We ran DFT-PBEsol on ThCr2Si2-type SrCo2Si2 in I4/mmm and found that its density is 5.46 g/cm^3 and its N(E_F) is 0.38 per eV per atom.
When tetragonal ZrBeB in I41md is calculated with DFT (r2SCAN), the density is 5.24 g/cm^3, the formation energy ΔE_cp relative to the most competing phases is 31 meV atom⁻¹, the cohesive energy per atom is 5.85 eV atom⁻¹ and the N(E_F) is 0.40 per eV per atom.